Computed values

We ran DD-PBE0 + transition-state theory with r²SCAN prefactors on O vacancy in amorphous In–W–O with a cation ratio In:W of 5:1 (avg. over sites) (remark: a learned potential made the glass; not checked against measurements; only 12 of 24 sites gave a value; in r2SCAN it would probably ionise first at most sites; a larger cell would probably lower r2SCAN's barrier at some sites) and found that its common logarithm of the vacancy jump frequency in s⁻¹ over the lowest barrier, charge state 0, at 100 °C is -5.8, its common logarithm of the vacancy jump frequency in s⁻¹ over the lowest barrier, charge state 0, at 250 °C is -0.2 and its common logarithm of the vacancy jump frequency in s⁻¹ over the lowest barrier, charge state 0, at 400 °C is 3.0. We ran RPBE//rev-vdW-DF2 on AlH(CH3)2 adsorbed on Al-terminated RuAl(100) precovered with 6.5 CH3 per nm² (1.07 nm² cell) (remark: the same calculation in rev-vdW-DF2 missed its lab check on clean surfaces) and found that its ΔE$_{ads}$ (negative for stable adsorption) is 0.30 eV and its coverage-induced change in adsorption energy from the clean surface (positive if weaker) is 1.59 eV. We ran PBEsol on HSE06 geometries on O-site F next to Si-site P (F$_\text{O}$–P$_\text{Si}$) in zircon-type ZrSiO$_{4}$ (charge -1, spin 1/2, about C1 symmetry, nucleus: Zr with 1 F at 2.10 Å and 7 O at 2.17 to 2.33 Å, 3.47 Å from the atom with the most spin) (remark: this charge is never the stable one) and found that its atomic spin population (Voronoi partitioning) is 0.240 electrons. When a C atom (bonded to O and 2 C, and to O of the surface) of intact adsorbed acetylacetone (enol) on β-Ga$_{2}$O$_{3}$ (010) surface without adsorbates (surface coverage 0.73 nm⁻²) is calculated with HSE06 ΔSCF on r²SCAN+rVV10 geometries (remark: its lab check passed, but had no case like this; the surface is metastable, as it has a lower form; at best metastable, as a reacted form is lower; a bond of the surface opens), the C 1s binding energy (referenced to the vacuum level of the adsorbate-free surface, calibrated to one measured line) is 293.28 eV. When the reaction Ge-O + HBr → Ge-Br + H-O of one molecule with one Ge-O bond in amorphous phase of GeO$_{2}$ (at the bond giving the lowest saddle point located) is calculated with r²SCAN+rVV10 (remark: barely checked against measurements; a learned potential made the glass; probably about 0.2 eV too low, to judge by coupled cluster on molecules; the attacked bond doesn't fully break; a higher saddle may lie on the way), the E$_{a}$ (from the molecule's lowest state next to the bond) is 0.15 eV. We ran r2SCAN on an O atom (bonded to 4 Zn; 2.77 Å from the defect) at an O vacancy holding two H (charge +2; as one H on metal and a hydroxyl; the missing O was bonded to 4 Zn; nearest metals Zn at 1.9 Å, Zn at 2.0 Å, Zn at 2.4 Å, Zn at 2.7 Å and Zn at 3.5 Å) in amorphous Ga-Zn mixed oxide with a molar Ga-to-Zn ratio of 1:5 (remark: not checked against measurements; a learned potential made the glass; without the cell's charged background, about 0.2 eV higher per unit of positive charge; with the core hole its sign may differ) and found that its O 1s binding energy shift in the initial-state approximation, relative to the O mean in the pristine film is -0.10 eV and its ΔE$_{B}$(O 1s, initial state) with respect to the same site in the defect-free cell is 0.12 eV. When the reaction B-O + HBr → B-Br + H-O of one molecule with one B-O bond in BPSG (Si$_{28}$B$_{6}$P$_{4}$O$_{75}$ model, Si:B:P = 14:3:2) (single site picked for low TS energy, d(B–O) = 1.38 Å, attacked B coordination 3 O, leaving O coordination 1 B + 1 Si, ∠B–O–Si = 127°) is calculated with r²SCAN on r²SCAN+rVV10 geometries (remark: barely checked against measurements; the glass is a bond-switching model; probably about 0.2 eV too low, to judge by coupled cluster on molecules), the saddle-point energy (isolated molecule + pristine glass taken as zero) is 1.00 eV and the E$_{a}$ (from the molecule's lowest state next to the bond) is 1.23 eV. We ran HSE06 on interstitial Ar in MgZn7Se8 in F-43m (an ordered alloy) and found that its nearest-neighbour distance d$_{NN}$ of Ar (neighbour: Mg), charge 0 is 2.49 Å. We ran PBEsol on the band of the rock of CH3 bonded to Ge (2 modes per cell) at the reacting site before the step CH3* + H* → CH4(g) (at two bonded surface atoms (Ge-CH3 and Ge-H)) on Si(110) with adsorbed H covering the rest of the surface (slab model with a cell area of 1.3 nm²) (remark: not checked against measurements; rough, from few k-points) and found that its integrated IR absorption intensity per cell, summed over both in-plane polarisations is 220 km/mol. We ran LAK on r²SCAN geometries on an In atom (bonded to 6 O; 3.92 Å from the defect) at an O vacancy (charge 0; the missing O was bonded to 2 In and 1 Ga; nearest metals Ga at 1.6 Å, In at 1.9 Å, In at 2.6 Å, Ga at 3.1 Å and In at 3.6 Å) in amorphous In-Ga mixed oxide with a molar In-to-Ga ratio of 2:1 (remark: such values missed their lab check, which had only other elements; a learned potential made the glass) and found that its ¹¹⁵In C_Q is -203 MHz. When a surface O atom (bonded to 3 Zr, and to Zr of the adsorbate; 0.8 Å below the adsorbate-free surface's top heavy atom) beside intact adsorbed Zr(NMe2)4 on monoclinic ZrO$_{2}$($\bar{1}$11) hydroxylated to 4.5 bridged OH groups/nm² (surface coverage 0.75 nm⁻²) is calculated with r²SCAN ΔSCF on r²SCAN+rVV10 geometries (remark: its lab check passed, but had no case like this; a bond of the surface opens), the O 1s binding energy (referenced to the vacuum level of the adsorbate-free surface, calibrated to one measured line) is 534.60 eV, the E$_{B}$(O 1s) − E$_{B}$(substrate O 1s) is -0.06 eV, the initial-state O 1s chemical shift referenced to the substrate signal is 0.04 eV and the final-state term of ΔE$_{B}$(O 1s) relative to the substrate peak is -0.10 eV. We ran PBEsol on HSE06 geometries on a Si dangling bond (backed by three Si, a centre of the Pb family) (charge +1; 2.0 Å into the Si from the interface; nearest its centre are Si at 0.0 Å, Si at 2.3 Å and Si at 2.3 Å) in a stack of SiO2 on Si(111) (model 2) (remark: atoms' shifts narrowly missed their lab check; one small model of the interface) and found that its change in initial-state O 1s binding energy caused by the defect at one atom 3.9 Å from its centre is 0.31 eV, its change in initial-state Si 2p binding energy caused by the defect at one atom 3.9 Å from its centre is 0.36 eV, its defect-induced initial-state Si 2p binding-energy shift averaged over 2 atoms 4.0 Å from the defect center (lower-valued of 2 site types at that distance) is 0.32 eV, its defect-induced initial-state Si 2p binding-energy shift for one atom 4.0 Å from the defect center (higher-valued of 2 site types at that distance) is 0.36 eV, its change in initial-state O 1s binding energy caused by the defect at one atom 4.0 Å from its centre is 0.31 eV and its defect-induced Si 2p XPS binding energy shift in the initial-state approximation, averaged over 2 atoms located 4.1 Å from the center of the defect is 0.33 eV. When an O atom (bonded to 3 In and 1 Ga; to 4 In without the defect; 2.54 Å from the defect) at interstitial H (charge -1; as H on metal; nearest metals In at 1.8 Å, In at 1.9 Å, Ga at 2.8 Å, In at 3.1 Å and In at 3.4 Å) in amorphous In-Ga mixed oxide with a molar In-to-Ga ratio of 3:1 is calculated with HSE06 on r²SCAN geometries (remark: such values missed their lab check; a learned potential made the glass; usually not the lowest form at this charge), the ¹⁷O C_Q is -3.70 MHz. We ran RPBE//rev-vdW-DF2 on SiH3SiH2SiH2 adsorbed on Ni-terminated δ-Ni2Si(100) (axes b < a < c) precovered with 22.9 Ni per nm² (periodic surface cell of 1.05 square nanometres) (remark: the same calculation in rev-vdW-DF2 missed its lab check on clean surfaces; an adsorbate has partly split) and found that its coverage-induced change in adsorption energy from the clean surface (positive if weaker) is 0.72 eV. When an O atom (bonded to 1 In and 2 Ga at 1.83 to 2.09 Å) in amorphous InGaZnO_x (In/Ga/Zn molar ratio 2/1/2) (no defects, quench #5) is calculated with r²SCAN with semicore states (remark: such values missed their lab check; a learned potential made the glass), the ¹⁷O C_Q is 5.44 MHz. When a freestanding (010)-oriented ZrO$_{2}$ thin film 6 cation layers thick, cut from the ferroelectric orthorhombic Pca2_1 phase (polar axis c, 2×1 cell, bare, doped with 1 La for Zr and 1 interstitial H per 54 Å² cell, dopants in the middle layers) is calculated with r²SCAN on r²SCAN+rVV10 geometries (remark: not checked against measurements; the doped film is only metastable), the solution energy E$_{sol}$ referenced to h-La$_{2}$O$_{3}$, H$_{2}$O and m-ZrO$_{2}$ is -0.414 eV per La and the doping-induced change in vacuum-level offset (absolute value) is 0.56 eV. When RhH(CO)$_{3}$ + SiHCl$_{3}$ → RhH$_{2}$(SiCl$_{3}$)(CO)$_{3}$ (gas phase, oxidative addition) is calculated with transition-state theory with Eckart tunneling on PW6B95-D3(BJ)//ωB97X-D3(BJ) (remark: the same calculation in ωB97M-V missed its lab check on rates; overstated, as the saddle lies below the reactants; may be far slower at low pressure), the log₁₀ of the second-order rate constant (cm³ molecule⁻¹ s⁻¹) in the infinite-pressure limit at 100 °C is -14.6, the log₁₀ of the second-order rate constant (cm³ molecule⁻¹ s⁻¹) in the infinite-pressure limit at 200 °C is -14.8, the log₁₀ of the second-order rate constant (cm³ molecule⁻¹ s⁻¹) in the infinite-pressure limit at 300 °C is -15.0 and the log₁₀ of the second-order rate constant (cm³ molecule⁻¹ s⁻¹) in the infinite-pressure limit at 400 °C is -15.0. We ran ωB97M-V//ωB97X-D3(BJ) on the gas-phase dissociation LaCl2(NHtBu)⁺ (rearranged) → LaCl2⁺ + NHtBu (remark: not checked against measurements) and found that its reaction energy for dissociation at 0 K is 2.16 eV. We ran LDA on r²SCAN+rVV10 geometries on a free-standing (110) film of 6 cation layers cut from rutile (P42/mnm) SnO2 (2×1 cell, bare, doped with 2 N for O and 1 O vacancy per 43 Å² cell, dopants in the second cation layer) (remark: the same calculation in r2SCAN+rVV10 missed its lab check) and found that its segregation energy (mid-slab reference, negative values favourable) is -0.131 eV per N. We ran TASK on r²SCAN geometries on Fd-3m diamond containing 5.5×10²¹ cm⁻³ of substitutional B (3.12% of all C sites) (without spin-orbit coupling, periodic arrangement of neutral dopant atoms, undoped bulk r2SCAN cell dimensions) (remark: the same calculation in HSE06 missed its lab check) and found that its computed change in E$_{g}$ on adding as many holes to the undoped host in jellium is 0.052 eV, its hole optical mass in the jellium-doped pure host at equal carrier density is 0.500 m_e and its unscreened plasmon energy of the undoped host at matched hole density in a homogeneous neutralizing background is 3.91 eV. When substitutional F on the O site in amorphous Ga-Zn-O (Ga:Zn = 1:1) (avg. over sites) is calculated with r2SCAN (remark: a learned potential made the glass; not checked against measurements), the ΔE for filling V_O with ½F$_{2}$ (q = 0 → +1, E$_{F}$ = E$_{CBM}$, negative if favorable) is -4.27 eV and the ΔE for filling V_O with ½F$_{2}$ (q = +2 → +1, E$_{F}$ = E$_{CBM}$, negative if favorable) is -5.00 eV. When the first transition state for Sn–O bond cleavage in Sn(OH)$_{3}$-OSn(OH)$_{3}$ (SnO$_{2}$ cluster model) by H$_{3}$PO$_{4}$ in water (4 further explicit waters, etchant at 1 mol/L, a path on which the metal first binds the new group; at this point: Sn-O forms) is calculated with ωB97M-V/SMD//B3LYP-D4, the Sn–O(leaving group) Wiberg bond index is 0.52, the IAO charge on the central Sn atom is 1.98 e, the partial charge on the leaving oxygen from intrinsic atomic orbital analysis is -0.85 e and the Wiberg bond index (WBI) for the incipient Sn–O bond is 0.07. When COOH adsorbed on Mo(321) precovered with 3.0 (CH3)3CN per nm² (1.67 nm² cell) is calculated with RPBE//rev-vdW-DF2 (remark: the same calculation in rev-vdW-DF2 missed its lab check on clean surfaces; the layer rearranges into a lower form than its reference; the search may have missed a lower arrangement of the layer; the clean surface's cell may differ in width), the coverage-induced change in adsorption energy from the clean surface (positive if weaker) is 0.80 eV. When O$_{2}$ on a GaAs(100)-(2×2) surface terminated by As-S heterodimers (molecular adsorption, coverage 0.78 nm⁻²) is calculated with r²SCAN+rVV10 (remark: at best metastable, as a reacted form is lower in r2SCAN+rVV10; a bond of the surface opens), the substrate deformation energy E$_{def}$,sub is 1.73 eV, the adsorbate deformation energy is 1.59 eV, the interaction energy of the deformed adsorbate and surface is -4.45 eV, the adsorption energy contribution from nonlocal vdW correlation is -0.13 eV, the zero-point energy change upon adsorption (ΔZPE) is 0.05 eV and the ω$_{max}$ of the adsorbate (harmonic) is 799 cm^-1. We ran HSE06 on interstitial K in wurtzite CdSe in P63mc (remark: a lower state may be missing; this method missed its lab check) and found that its max. stable charge state q is 1 e and its lower end of the stable charge-state range is 0.00 e. When an adlayer of atomic O on Ir(100) (1.19 nm² cell) is calculated with RPBE//rev-vdW-DF2, the mean energy of formation per adsorbate from O$_{2}$(g) at 0.8 per nm² is -1.69 eV, the mean energy of formation per adsorbate from O$_{2}$(g) at 2.5 per nm² is -1.71 eV, the mean energy of formation per adsorbate from O$_{2}$(g) at 5.0 per nm² is -1.71 eV, the mean energy of formation per adsorbate from O$_{2}$(g) at 7.6 per nm² is -1.62 eV, the mean energy of formation per adsorbate from O$_{2}$(g) at 10.1 per nm² is -1.43 eV and the mean energy of formation per adsorbate from O$_{2}$(g) at 13.4 per nm² is -1.29 eV. When (001) cleavage through a layer of substitutional P on Si sites in MoSi$_{2}$ in I4/mmm (C11b structure, P sheet of 2.44 nm⁻² or 1 per 4 primitive surface cells, uncharged cell, fracture plane between atomic layers spaced 1.33 Å, Si outermost on each face) is calculated with RPBE on rescaled r²SCAN geometries (remark: not checked against measurements), the rigid ΔW$_{sep}$ per P atom (doped minus pure crystal) is -1.02 eV, the maximum traction under rigid separation (estimated at the r2SCAN peak-traction opening) is 30.8 GPa and the relative change in peak traction compared with the pure crystal, estimated at the r2SCAN peak opening is -4.2 %. We ran rev-vdW-DF2 on the reaction Ni(dmap)2(g) → Ni(s) + 3 C(s) + CO2(g) + N2(g) + 6 CH4(g) (dmap: 1-dimethylamino-2-propoxide) (remark: this method missed its lab check, putting depositions too far uphill) and found that its electronic energy change of the reaction, ΔE is -3.19 eV, its ΔG at 200 °C with each gas at 1 bar is -8.85 eV, its ΔG at 300 °C with each gas at 1 bar is -9.89 eV and its ΔG at 400 °C with each gas at 1 bar is -10.92 eV. When La-site P (P$_\text{La}$) in rhombohedral perovskite LaAlO$_{3}$ is calculated with DD-RSH-CAM (remark: r2SCAN misplaces the host's 4f levels; the host's gap may be too wide), the (2+/0) thermodynamic transition level above the valence band edge is 3.22 eV and the (2+/0) thermodynamic transition level below the conduction band edge is 3.20 eV. We ran LAK on r²SCAN geometries on a Zn atom (bonded to 4 O; 3.67 Å from the defect) at an O vacancy (charge 0; the missing O was bonded to 2 In and 1 Ga; nearest metals Ga at 1.5 Å, In at 1.7 Å, In at 2.2 Å, Ga at 3.3 Å and Ga at 3.5 Å) in amorphous In-Ga-Zn oxide (In:Ga:Zn = 1:1:2) (remark: such values missed their lab check; a learned potential made the glass) and found that its ⁶⁷Zn NMR quadrupolar coupling parameter C_Q is 23.0 MHz. When Co at an interstitial site (Co$_\text{i}$) in w-AlN (q = -1, defect density 1×10²⁰ cm⁻³, without phonon-carrier scattering) is calculated with r²SCAN + T-matrix and Boltzmann transport (remark: this method missed its lab check on dopants that give free carriers; the defect's scattering is probably a little low), the ⟨τ$_{ph}$-def⁻¹⟩ at 2 THz (IFC perturbation only) is 0.21 ns⁻¹, the ⟨τ$_{ph}$-def⁻¹⟩ at 3 THz (IFC perturbation only) is 1.2 ns⁻¹, the ⟨τ$_{ph}$-def⁻¹⟩ at 4 THz (IFC perturbation only) is 4.5 ns⁻¹, the ⟨τ$_{ph}$-def⁻¹⟩ at 6 THz (IFC perturbation only) is 45 ns⁻¹, the ⟨τ$_{ph}$-def⁻¹⟩ at 8 THz (IFC perturbation only) is 160 ns⁻¹ and the ⟨τ$_{ph}$-def⁻¹⟩ at 12 THz (IFC perturbation only) is 190 ns⁻¹. We ran DD-r²SCAN + one-dimensional multiphonon theory with HSE06 coupling on Zn-site Ag next to a missing Zn atom (Ag$_\text{Zn}$–v$_\text{Zn}$) in wurtzite ZnO in P6$_{3}$mc (total magnetic moment 0 μB for q = -1 and 1 μB for q = -2) (remark: a lower electronic state was found; such values missed their lab check badly, and real capture can be far faster) and found that its electron-capture cross section of the -1 charge state at 300 K, direct multiphonon process is 1.7e-21 cm².